Compound	Case	Method	Remark	Shortest Ni–Si bond length [angstrom]	Longest Ni-Si bond distance [angstrom]	Shortest Ni–C bond length to the adsorbate [angstrom]	d$_{max}$(Ni–C) to the adsorbate [angstrom]
clean NiSi(010) (Pnma setting, b the shortest axis)	surface Ni atom (bonded to 4 Si, and to 2 C of the adsorbate; 0.2 Å above the adsorbate-free surface's top heavy atom) beside intact adsorbed aniline, surface coverage 0.89 nm⁻²	r2SCAN+rVV10	the thin slab distorts; the surface is metastable, as it has a lower form	2.25	2.36	2.11	2.21